Formula  Space group  Case  Functional  Result  experimental value
Al7P6As  R3m  -  r²SCAN  length of lattice vector a 3.892 Å; lattice constant c 66.82 Å  -
V8Ni  I4/mmm  -  GGA-PBEsol  length of lattice vector a 8.695 Å; lattice constant c 3.002 Å; mass density 6.822 g/cm^3; average distance from each atom to its closest neighbor 2.526 Å; min. internuclear distance 2.524 Å  -
Ca2Ag3AlSn4  C222  -  r²SCAN  length of lattice vector a 6.245 Å; b-axis lattice constant 6.281 Å; lattice constant c 12.33 Å  -
Zr5Co2Ga  I4/mcm  Al substituting for Ga, 1 in 4  r²SCAN  length of lattice vector a 7.199 Å; lattice constant c 11.65 Å; mean distance between the dopant and its 10 nearest neighbours 2.994 Å; relative change in volume per atom 0.370 %  -
chalcopyrite CuGaTe2  I-42d  -  r²SCAN  length of lattice vector a 6.037 Å; lattice constant c 12.00 Å  a = 6 Å (chalcopyrite, 300 K)
Hf3Ti3Al2  Pmmm  Ge_Al defect, 1 of 8 replaced  r²SCAN  length of lattice vector a 4.197 Å; b-axis lattice constant 4.205 Å; lattice constant c 8.282 Å; mean distance between the dopant and its 12 nearest neighbours 2.946 Å; relative change in volume per atom -0.364 %  -
ZrTi2Al5  I4/mmm  Sn_Al defect (next to 8 Al and 4 Zr), 1 of 25 replaced  r²SCAN  length of lattice vector a 4.019 Å; lattice constant c 16.64 Å; mean distance between the dopant and its 12 nearest neighbours 2.964 Å; relative change in volume per atom 1.136 %  -
LaGaSbBi  C2221  Te substituting for Sb, 25% Te  r²SCAN  length of lattice vector a 4.471 Å; b-axis lattice constant 23.21 Å; lattice constant c 4.511 Å; mean distance between the dopant and its 2 nearest neighbours 2.957 Å; relative change in volume per atom 0.470 %  -